Computed values

Crystal, Symmetry, Case, Theory, Remark, Electron effective mass [electron masses], measured
CSe8Si3, C2, -, r²SCAN+D3(BJ), -, 0.91, -
TlSnSbBr6, P312, -, HSE12s, -, 0.47, -
Ge3Pb2Se5, R-3m, -, DFT-r2SCAN, doubtful: the gap is so narrow that the bands may be inverted, 0.10, -
α-tungsten hexachloride, -, at 1.5 GPa, r²SCAN+D3(BJ), doubtful, 0.96, -
Co4P4SSe3, R3, -, DFT-PBEsol, doubtful: two programs disagree under PBEsol, 3.15, -
Cd2Se3TeZn2, C2, +0.5% biaxial strain in the (001) plane, DFT-HSE06, -, 0.11, -
HP1-SiS2, P21/c, -3.6% uniaxial strain along [001], vdW-DF-C09, -, 0.55, -
MgSe, R-3m, -, rev-vdW-DF2, -, 0.23, -
hafnium disulfide, P42/nmc, -, rev-vdW-DF2, -, 0.46, -
Cd2Pb3S6Sn, P3m1, -, DFT (LDA), -, 0.24, -
La2WO6, Pmn21, -1.5% biaxial strain in the (001) plane, DFT-HSE06, -, 1.38, -
carbon disulfide, P42/mnm, -, GLLB-SC, -, 1.79, -
C5H4N2O3S2, P-1, "-3.6% biaxial strain in the (001) plane, other dimensions held", DFT-r2SCAN, -, 2.09, -
α-cristobalite silica, P41212, +3% shear strain between [001] and [110], DFT-PBEsol, -, 0.54, "SiO2 (amorphous): electron mass 0.5 m_e (film, tunnelling effective mass, thermally grown thin oxide, Fowler-Nordheim tunnelling)"
Ag2As2Cs3K, Pm, -, rMGGAC, -, 0.48, -
Na2Nb2SSe3, P3m1, -, WC, -, 0.52, -